Computed values

r2SCAN run on InP, Cl_{i}, minimum-energy geometry along the jump path (remark: this method missed its lab check) finished: isotropic elastic dipole in charge state -1 with the Fermi level at the VBM (positive for lattice expansion) = 10.6 eV